Computed values

Ba₃SSe₂ (P3̄m1) by WC -> V/N 34.2 Å³ per atom
As₄NiZr₂ (P4̄m2) by PET-OMat-S (machine-learned potential) -> elastic tensor component C44 65.50 GPa, Poisson's ratio (Hill) 0.310, polycrystalline longitudinal sound velocity 5.111 km s⁻¹, S-wave velocity of the polycrystalline material 2.681 km s⁻¹, θD^el 339.6 K
Al₂As₂BSb (Pm) by r2SCAN meta-GGA -> enthalpy of formation -0.24 eV atom⁻¹
palladium monosilicide (P4/nmm) by r2SCAN meta-GGA -> electronic density of states near the Fermi level (within about 0.2 eV) 0.228 states/eV per atom, average electron speed at the Fermi level 7.445 10⁵ m/s
RhTa₅ (P4/mmm) by DFT (PBEsol) -> room-temperature resistivity 18.6 μΩ cm
Li₂YZr (Fm3̄m), in the YZrZn₂ lattice by AM05 (remark: doubtful) -> average electron speed at the Fermi level 2.340 10⁵ m/s
CdPb3S2Se2 (Pmm2) by r2SCAN meta-GGA -> lowest ω_opt(Γ) (< 0 if imaginary) -40.16 1/cm
InAl3AsPSb2 (Cm) by DFT (PBEsol) -> electron effective mass m* 0.17 m0